Calculated properties

Task: estimate the r²SCAN result for trigonal In3Sb4Se3 (space group No. 164).
Answer: E_f -0.39 eV/atom

Q: What does r²SCAN+U give for triclinic La8Mo7O24 (space group No. 2)?
A: The E_f is -2.97 eV/atom.

Task: estimate the r²SCAN result for NaPtCu (space group Imma).
Answer: E_f -0.26 eV/atom

Q: What does r²SCAN give for rhombohedral TiNb2C2 (space group No. 166)?
A: The E_f is -0.77 eV/atom.

Q: What does r²SCAN give for hexagonal Ta12N12H (space group No. 187) (ISPIN = 1)?
A: The E_f is -1.24 eV/atom.

Q: What does r²SCAN+rVV10 give for orthorhombic Ba2BiRhO5 (space group No. 63)?
A: The E_f is -2.01 eV/atom.

Q: What does r²SCAN give for tetragonal Hf3Sb2 (space group No. 139)?
A: The E_f is -0.41 eV/atom.

Q: What does PBE0 give for CaAl2O4 (space group P21/m)?
A: The E_f is -3.18 eV/atom.
When CaAl2O4 (P21/c) is measured, the formation enthalpy is -2326.3 kJ/mol (298.15 K).

Q: What does r²SCAN give for cubic Gd2Mo3O12 (space group No. 198)?
A: The E_f is -2.67 eV/atom.

Task: estimate the r²SCANh result for LiSi6N4 (space group Cc).
Answer: E_f -0.88 eV/atom

Q: What does r²SCAN+rVV10 give for orthorhombic ZrTaO3F3 (space group No. 62)?
A: The E_f is -3.59 eV/atom.

Q: What does r²SCAN+rVV10 give for trigonal MoTe5O18 (space group No. 147)?
A: The E_f is -1.20 eV/atom.

Q: What does r²SCAN+rVV10 give for HfTiGe2AsTe (space group P4/nmm) (no spin)?
A: The E_f is -0.70 eV/atom.

Q: What does r²SCAN give for cubic La3InB (space group No. 221)?
A: The E_f is -0.27 eV/atom.

Q: What does r²SCAN give for cubic PtAlSi (space group No. 216)?
A: The E_f is -0.80 eV/atom.

Q: What does r²SCAN+rVV10 give for ErNb4Se8 (space group P63/mmc)?
A: The E_f is -1.27 eV/atom.

Q: What does r²SCAN give for rhombohedral YAgO2 (space group No. 166)?
A: The E_f is -2.48 eV/atom.

Q: What does r²SCAN+rVV10 give for tetragonal LiIn2Ga2As3Se2 (space group No. 119)?
A: The E_f is -0.64 eV/atom.

Q: What does r²SCAN give for tetragonal SmFe2Si2 (space group No. 139) (ISPIN = 1)?
A: The E_f is -0.47 eV/atom.

Q: What does r²SCAN+rVV10 give for hexagonal LiTaO2 (space group No. 194)?
A: The E_f is -2.57 eV/atom.

Task: estimate the r²SCAN result for TaIr7 (space group Fm-3m).
Answer: E_f -0.33 eV/atom

Task: estimate the r²SCAN result for PbZn2O4 (space group R-3).
Answer: E_f -1.26 eV/atom

Task: estimate the r²SCAN+rVV10 result for Ga2CrS4 (space group C2/m).
Answer: E_f -0.84 eV/atom

Task: estimate the HSE result for rhombohedral Pb16PdZr15O48 (space group No. 146).
Answer: E_f -2.41 eV/atom